When AlP (F-43m) is measured, the zone-centre TO phonon is 54.5 meV (zincblende). At the r2SCAN level, zinc-blende aluminum monophosphide (remark: without LO-TO splitting) shows a maximum zone-center phonon frequency (no LO-TO splitting) of 439 cm-1.

At the MACE-MPA-0 (machine-learned potential) level, orthorhombic lithium metaplumbate [Cmc2₁] (remark: without LO-TO splitting) shows a maximum zone-center phonon frequency (no LO-TO splitting) of 585 cm-1.

According to EAM (force field), orthorhombic CoAu₅ [Cmmm] (remark: not the ground state; without LO-TO splitting) has a maximum zone-center phonon frequency (no LO-TO splitting) of 153 cm-1.

According to MACE-MPA-0 (machine-learned potential), W4GaGeC2 [P-6m2] (remark: without LO-TO splitting) has a maximum zone-center phonon frequency (no LO-TO splitting) of 354 cm-1.

At the r2SCAN level, SrAlGe [P-6m2] (remark: without LO-TO splitting) shows a maximum zone-center phonon frequency (no LO-TO splitting) of 362 cm-1.

At the PET-OMat-S (machine-learned potential) level, rhombohedral GdCuAl₄Ge₂ [R-3m] (remark: without LO-TO splitting) shows a maximum zone-center phonon frequency (no LO-TO splitting) of 291 cm-1.

According to PET-OMAD-S (machine-learned potential), rhombohedral BaZrN₂ [R-3m] (remark: without LO-TO splitting) has a maximum zone-center phonon frequency (no LO-TO splitting) of 559 cm-1.

According to PET-OMAD-S (machine-learned potential), tetragonal PbCd₄Se₅ [I-4] (remark: without LO-TO splitting) has a maximum zone-center phonon frequency (no LO-TO splitting) of 185 cm-1.

At the MACE-MPA-0 (machine-learned potential) level, tetragonal BaAuZn₂Pb [I4mm] (remark: without LO-TO splitting) shows a maximum zone-center phonon frequency (no LO-TO splitting) of 149 cm-1.

According to PET-OMat-S (machine-learned potential), tetragonal La₂PO₂ [I4/mmm] (remark: without LO-TO splitting) has a maximum zone-center phonon frequency (no LO-TO splitting) of 459 cm-1.

According to PBEsol, orthorhombic Cd₅Ir₆Al [Immm] (remark: without LO-TO splitting) has a maximum zone-center phonon frequency (no LO-TO splitting) of 338 cm-1.

At the MACE-MPA-0 (machine-learned potential) level, Hf2CrIr2CuGa2 [P-4m2] (remark: without LO-TO splitting) shows a maximum zone-center phonon frequency (no LO-TO splitting) of 209 cm-1.

At the rev-vdW-DF2 level, trigonal PoBiBr [P3m1] (remark: without LO-TO splitting) shows a maximum zone-center phonon frequency (no LO-TO splitting) of 138 cm-1.

According to r2SCAN, MgMnAu2 [Fm-3m] (remark: without LO-TO splitting) has a maximum zone-center phonon frequency (no LO-TO splitting) of 247 cm-1.

At the SevenNet-0 (machine-learned potential) level, monoclinic Si₂Ge₃C [Cm] (remark: doubtful: it relaxed to a cell whose proportions differ from the given one's by over 8%; without LO-TO splitting) shows a maximum zone-center phonon frequency (no LO-TO splitting) of 669 cm-1.

At the SevenNet-l3i5 (machine-learned potential) level, Ba7Ga3O2 [Cmmm] (remark: without LO-TO splitting) shows a maximum zone-center phonon frequency (no LO-TO splitting) of 170 cm-1.

According to PET-OMat-S+D3(BJ) (machine-learned potential), tetragonal RbAlS₂ [P4₂/m] (remark: without LO-TO splitting) has a maximum zone-center phonon frequency (no LO-TO splitting) of 527 cm-1.

At the PET-MAD-S 1.6 (machine-learned potential) level, orthorhombic MgSc₂SnN₄ [Pmm2] (remark: without LO-TO splitting) shows a maximum zone-center phonon frequency (no LO-TO splitting) of 649 cm-1.

According to rVV10, C5H4N2O2 [P21/m] (remark: without LO-TO splitting) has a maximum zone-center phonon frequency (no LO-TO splitting) of 3166 cm-1.

According to PET-OMat-S (machine-learned potential), matlockite-type BaFBr [P4/nmm] (remark: without LO-TO splitting) has a maximum zone-center phonon frequency (no LO-TO splitting) of 251 cm-1.

At the PBEsol level, monoclinic Ba₃CoC₄ [C2/m] (remark: without LO-TO splitting) shows a maximum zone-center phonon frequency (no LO-TO splitting) of 1635 cm-1.

At the MACE-MPA-0 (machine-learned potential) level, Cr7Sn [Pm-3] (remark: without LO-TO splitting) shows a maximum zone-center phonon frequency (no LO-TO splitting) of 268 cm-1.

According to vdW-DF-cx, tetragonal Cu₂ZnZrSe₄ [I-42m] (remark: without LO-TO splitting) has a maximum zone-center phonon frequency (no LO-TO splitting) of 264 cm-1.

According to PET-OMat-S+D3(BJ) (machine-learned potential), COTe [R3m] (remark: without LO-TO splitting) has a maximum zone-center phonon frequency (no LO-TO splitting) of 1949 cm-1.

At the PET-OMAD-S (machine-learned potential) level, rhombohedral ordered Zn₀.₂₅Hg₀.₇₅S [R3m] (remark: without LO-TO splitting) shows a maximum zone-center phonon frequency (no LO-TO splitting) of 316 cm-1.

At the PBEsol level, tetragonal HgSn₂Se₃ [I4/mmm] (remark: without LO-TO splitting) shows a maximum zone-center phonon frequency (no LO-TO splitting) of 126 cm-1.

According to r2SCAN, SrCd2As2 [P-3m1] (+1.6% uniaxial strain along [0001]) (remark: without LO-TO splitting) has a maximum zone-center phonon frequency (no LO-TO splitting) of 166 cm-1.

According to SevenNet-l3i5 (machine-learned potential), monoclinic Ce₂LiCuO₂S₂ [P2₁/m] (remark: without LO-TO splitting) has a maximum zone-center phonon frequency (no LO-TO splitting) of 406 cm-1.

According to GFN1-xTB (tight binding), CuAg7 [Fm-3m] (remark: without LO-TO splitting) has a maximum zone-center phonon frequency (no LO-TO splitting) of 177 cm-1.

At the r2SCAN+D3(BJ) level, C38H40Cl6N6O2S2 [P-1] (at 1 GPa) (remark: without LO-TO splitting) shows a maximum zone-center phonon frequency (no LO-TO splitting) of 3200 cm-1.

At the PBEsol level, triclinic Ta₂Mo₈AlNi [P-1] (remark: without LO-TO splitting) shows a maximum zone-center phonon frequency (no LO-TO splitting) of 335 cm-1.

According to MACE-MPA-0 (machine-learned potential), Ruddlesden–Popper La₃Co₂O₇ (remark: without LO-TO splitting) has a maximum zone-center phonon frequency (no LO-TO splitting) of 480 cm-1.